Simulation summary

| Compound | Space group | Case | Functional | Remark | Result |
|---|---|---|---|---|---|
| ZrTaSi | I4/mmm | (001) slab, film thickness 7.3 Å | HSE03 | doubtful: the k-mesh, or the interpolation on it, may be too coarse | electron work function 3.05 eV |
| AlSiCN | P3m1 | (11-20) slab, film thickness 10.8 Å | MVS | - | electron affinity χ 2.90 eV |
| LaZnGa<sub>3</sub> | P2<sub>1</sub>/m | (001) slab, film thickness 5.7 Å | DFT-PBEsol | doubtful | electron work function 3.70 eV |
| Ga<sub>5</sub>N<sub>2</sub>PAs<sub>2</sub> | R3m | (11-20) slab, film thickness 5.5 Å | DFT-r2SCAN | doubtful: the cell's symmetry or starting geometry may have kept it from a lower structure | ionization potential (IP) 5.29 eV |